Simulation summary

Formula; Symmetry; Case; Theory; Mean distance to the nearest neighbour [Å]; Distance between the film's outermost nuclei [Å]; Shortest distance between two atoms [Å]
SrNi4Sn2; I4/mcm; (101)-oriented surface, 8.2 Å thick film; DFT-r2SCAN; 2.514; 7.248; 2.290